Crystal; Case; Functional; Remark; Result
OH-terminated α-cristobalite SiO2(101), 4.9 single SiOH/nm²; "reaction O-SiH(NMe2)2* + H2O2 → O-Si(NMe2)2(OH)* + H2O (oxidant's insertion; following O-H* + SiH(NMe2)3 → O-SiH(NMe2)2* + HNMe2; the grafted Si is bonded to one O of the surface), 1.63 nm² cell"; r²SCAN+rVV10; -; "Si-O distance at the transition state (a bond that the reaction forms) 2.76 Å; H-O distance at the transition state (a bond that the reaction forms, shorter of two) 1.47 Å; H-O distance at the transition state (a bond that the reaction forms, longer of two) 2.00 Å; Si-H distance at the transition state (a bond that the reaction breaks) 1.57 Å; O-O distance at the transition state (a bond that the reaction breaks) 1.75 Å; O-H distance at the transition state (a bond that the reaction breaks) 0.97 Å"
Si(111), with one H on each top Si atom; etch step (*Si)3Si(NH2) + H2O(g) → (*Si)2Si(NH2)(OH) + *SiH (H2O breaking the Si-Si back bond), 1.15 nm² cell; r²SCAN+rVV10; -; "Si-O distance at the transition state (a bond that the reaction forms) 1.81 Å; Si-H distance at the transition state (a bond that the reaction forms) 1.85 Å; O-H distance at the transition state (a bond that the reaction breaks) 1.10 Å; Si-Si distance at the transition state (a bond that the reaction breaks) 3.21 Å; lower bound on the transition state's imaginary frequency 427 cm-1"
Si0.5Ge0.5(100)-(2×1), with one H on each dimer atom; "etch step (*Si)Si(OH)3 + H2O(g) → *SiH + Si(OH)4(g) (H2O breaking the last Si-Si back bond; once the site has reacted with 2 H2O), at the Si that starts bonded to O at 1.63, O at 1.64, O at 1.65 and Si at 2.36 Å, whose 2.36 Å bond breaks, 1.22 nm² cell"; r²SCAN+rVV10; one random arrangement of the alloy; "Si-O distance at the transition state (a bond that the reaction forms) 1.83 Å; Si-H distance at the transition state (a bond that the reaction forms) 3.07 Å; O-H distance at the transition state (a bond that the reaction breaks) 1.01 Å; Si-Si distance at the transition state (a bond that the reaction breaks) 3.21 Å"
β-Si3N4(0001) with 6.0 OH/nm² and 6.0 NH/nm²; "reaction C3H9Si* + H2O → C3H10OSi + H* at a full inhibitor layer of (dimethylamino)trimethylsilane (bound by SiMe3(NMe2) + H* → SiC3H9* + C2H7N; 2.0 per nm²), 1.50 nm² cell"; r²SCAN+rVV10; the slab has a lower form; "Si-O distance at the transition state (a bond that the reaction forms) 1.84 Å; H-O distance at the transition state (a bond that the reaction forms) 1.63 Å; O-H distance at the transition state (a bond that the reaction breaks) 1.01 Å; Si-O distance at the transition state (a bond that the reaction breaks) 2.12 Å; lower bound on the transition state's imaginary frequency 221 cm-1; zero-point correction to the transition-state energy (relative to the separated reactants) 0.08 eV"